Computed values

ScCr6Ge6 [P6/mmm], (10-11) surface, 3.8 Å film; BEEF-vdW (remark: doubtful: the cells may be in different spin or electronic states, so their differences needn't come from the stated change); density of states within about 0.2 eV of the Fermi level: 0.556 states/eV per atom
RuLiO3 [R-3c, no. 167]; HSE06; density of states within about 0.2 eV of the Fermi level: 0.285 states/eV per atom
RuNbP [Pnma, no. 62], (010) face, film thickness 5.6 Å; r²SCAN+SOC; density of states within about 0.2 eV of the Fermi level: 0.560 states/eV per atom
BaSr2RhO5 [Immm], (010) surface, 11.9 Å film; GGA-PBEsol; density of states within about 0.2 eV of the Fermi level: 0.361 states/eV per atom; spin polarisation near the Fermi level: -31.53 %; largest spin moment on one atom: 0.673 μB
Au3Mn [I4/mmm, no. 139], (100) face, film thickness 8.0 Å; GGA-PBEsol (remark: doubtful); density of states within about 0.2 eV of the Fermi level: 0.555 states/eV per atom
Ru [R-3m, no. 166], (0001) face, film thickness 4.3 Å; optB86b-vdW; density of states within about 0.2 eV of the Fermi level: 1.421 states/eV per atom
Ga12Mn [Im-3, no. 204], (001) face, film thickness 7.5 Å; r²SCAN (remark: doubtful); density of states within about 0.2 eV of the Fermi level: 0.408 states/eV per atom
TaNbC2 [P4/nmm]; HSE06; density of states within about 0.2 eV of the Fermi level: 0.274 states/eV per atom